Calculated properties

With r2SCAN, we obtain for MgRhGa4 in Pmma a reflectivity at 450 nm of 63 %, a reflectivity at 550 nm of 63 %, a reflectivity at 633 nm of 61 % and a reflectivity at 650 nm of 61 %.
With r2SCAN, we obtain for SrMgRuGa2 in P4/mmm an unsigned quadrupole coupling constant (QCC) of Mg of 20.8 MHz, a highest pure quadrupole resonance frequency of magnesium of 6.25 MHz, a principal EFG component V<sub>zz</sub> at the Ru site of 3.37 ×10²¹ V/m², an EFG asymmetry parameter η at the Ru site of 0.00, an unsigned quadrupole coupling constant (QCC) of Ru of 37.5 MHz and a highest pure quadrupole resonance frequency of ruthenium of 11.3 MHz.
Calculations on Na2CoGa2O6 in C2/m with r²SCAN+U yield an average volume per atom of 10.8 Å3/atom.
Calculations on Sr2Au3Al4Sn in P-4m2 with r2SCAN yield a Drude plasma frequency of 4.89 eV, an rms electron group velocity at E<sub>F</sub> of 7.20 ×10⁵ m/s, a product of resistivity and mean free path of 15.3 ×10⁻¹⁶ Ω m², a ħω_p,min of 3.57 eV, an ω<sub>p</sub>,max of 5.43 eV and a ρλ along the most favorable axis of 12.5 ×10⁻¹⁶ Ω m².